Calculated properties

r2SCAN run on Hf5PbSnB8 [P-6m2] finished: crystal density = 11.33 g/cm^3, energy relative to competing phases = 47 meV atom⁻¹, atomization energy per atom = 6.69 eV per atom, electronic DOS g(EF) = 0.17 per eV per atom
optB86b-vdW run on DyICl2 [C2/m] finished: crystal density = 4.40 g/cm^3, energy relative to competing phases = 31 meV atom⁻¹
r2SCAN run on ScZrN2 [I41/amd] finished: crystal density = 5.83 g/cm^3, energy relative to competing phases = -5 meV atom⁻¹, atomization energy per atom = 6.93 eV per atom, electronic DOS g(EF) = 0.24 per eV per atom
r2SCAN run on rhodium diarsenide (RhAs2) [P21/c] finished: crystal density = 8.01 g/cm^3, energy relative to competing phases = -64 meV atom⁻¹, atomization energy per atom = 4.28 eV per atom [observed: density = 8.15 g/cm³ (arsenopyrite, 298 K)]
r²SCAN+rVV10 run on Tl2NbSe2 [R3m] finished: crystal density = 9.03 g/cm^3, atomization energy per atom = 4.02 eV per atom, electronic DOS g(EF) = 0.443 per eV per atom
r²SCAN+rVV10 run on Ga4SnSb2Te [I-42m] finished: crystal density = 5.51 g/cm^3, energy relative to competing phases = 21 meV atom⁻¹, atomization energy per atom = 3.15 eV per atom
r2SCAN run on CuSe [P63mc] finished: crystal density = 5.89 g/cm^3, energy relative to competing phases = 26 meV atom⁻¹, atomization energy per atom = 3.39 eV per atom, electronic DOS g(EF) = 0.76 per eV per atom [observed: CuSe (P63/mmc): cohesive energy = 603 kJ/mol (heats of formation); CuSe (klockmannite (α), P63/mmc): density = 5.99 g/cm³]
r2SCAN run on ReAl [P4/nmm] finished: crystal density = 12.55 g/cm^3, energy relative to competing phases = -25 meV atom⁻¹, atomization energy per atom = 5.93 eV per atom, electronic DOS g(EF) = 0.15 per eV per atom